DFT results

r2SCAN+rVV10 predicts that SnGe$_{7}$Te$_{8}$ [R3m, no. 160] has a modulus of elasticity in shear of 27 GPa and a modulus of elasticity of 64 GPa.
r2SCAN gives Fe3GaSi2 [P6/mmm] a modulus of elasticity in shear of 97 GPa and a modulus of elasticity of 240 GPa.
LDA predicts that hafnium tantalum aluminum carbide (HfTaAlC) [P$\bar{6}$m2, no. 187] has a modulus of elasticity in shear of 124 GPa and a modulus of elasticity of 304 GPa.
r2SCAN+D4 gives niobium telluride (NbTe$_{5}$) [Cmcm, no. 63] a modulus of elasticity in shear of 8 GPa and a modulus of elasticity of 22 GPa.
r2SCAN gives nickel iridium germanide (NiIr$_{3}$Ge$_{4}$) [Pm, no. 6] a modulus of elasticity in shear of 78 GPa and a modulus of elasticity of 204 GPa.
r2SCAN gives lanthanum nitride (LaN) [I4mm, no. 107] a modulus of elasticity in shear of 50 GPa and a modulus of elasticity of 132 GPa.
r2SCAN+rVV10 predicts that potassium calcium iodide (K$_{4}$CaI$_{6}$) [R$\bar{3}$c, no. 167] has a modulus of elasticity in shear of 7 GPa and a modulus of elasticity of 19 GPa.
r2SCAN+rVV10 predicts that Ag$_{16}$In$_{15}$TaTe$_{24}$Se$_{8}$ [P1, no. 1] has a modulus of elasticity in shear of 13 GPa and a modulus of elasticity of 36 GPa.
r2SCAN gives Cu2P7 [C2/m] a modulus of elasticity in shear of 58 GPa and a modulus of elasticity of 139 GPa.
r2SCAN predicts that Sr5V3O13 [P63/m] has a modulus of elasticity in shear of 32 GPa and a modulus of elasticity of 84 GPa.
r2SCAN gives Be2GeSiAs4 [I-4] a modulus of elasticity in shear of 61 GPa and a modulus of elasticity of 146 GPa.
r2SCAN predicts that calcium gallium hydride (CaGa$_{2}$H$_{2}$) [P$\bar{3}$m1, no. 164] has a modulus of elasticity in shear of 46 GPa and a modulus of elasticity of 107 GPa.
r2SCAN+rVV10 gives ZnPbSbAs [Cc, no. 9] a modulus of elasticity in shear of 25 GPa and a modulus of elasticity of 64 GPa.
r2SCAN predicts that zirconium iron nickel antimonide (Zr$_{2}$FeNiSb$_{2}$) [R3m, no. 160] has a modulus of elasticity in shear of 81 GPa and a modulus of elasticity of 204 GPa.
r2SCAN predicts that BaS$_{4}$O$_{13}$ [C2/c, no. 15] has a modulus of elasticity in shear of 12 GPa and a modulus of elasticity of 31 GPa.
PBEsol gives hexagonal Mg$_{3}$BN$_{3}$ a modulus of elasticity in shear of 36 GPa and a modulus of elasticity of 98 GPa.
r2SCAN gives chalcopyrite ZnSiAs$_{2}$ a modulus of elasticity in shear of 49 GPa and a modulus of elasticity of 121 GPa.
r2SCAN+rVV10 gives rubidium lithium lead fluoride (RbLiPbF$_{6}$) [P$\bar{3}$1c, no. 163] a modulus of elasticity in shear of 12 GPa and a modulus of elasticity of 31 GPa.
r2SCAN+U+rVV10 gives cesium molybdenum chloride (CsMo$_{3}$Cl$_{7}$) [P$\bar{3}$1c, no. 163] a modulus of elasticity in shear of 7 GPa and a modulus of elasticity of 19 GPa.
r2SCAN gives Na2ZnP2O7 [P21/c] a modulus of elasticity in shear of 13 GPa and a modulus of elasticity of 33 GPa.
r2SCAN+rVV10 predicts that barium tantalum oxide (BaTaO$_{3}$) [Pm$\bar{3}$m, no. 221] has a modulus of elasticity in shear of 103 GPa and a modulus of elasticity of 264 GPa.
r2SCAN predicts that barium rhodium molybdenum oxide (Ba$_{24}$RhMo$_{7}$O$_{48}$) [P$\bar{1}$, no. 2] has a modulus of elasticity in shear of 39 GPa and a modulus of elasticity of 102 GPa.
r2SCAN+rVV10 gives Al$_{5}$As$_{3}$Se$_{3}$ [Pmm2, no. 25] a modulus of elasticity in shear of 31 GPa and a modulus of elasticity of 77 GPa.
r2SCAN predicts that Ta$_{3}$Be$_{2}$ intermetallic [P4/mbm, no. 127] has a modulus of elasticity in shear of 115 GPa.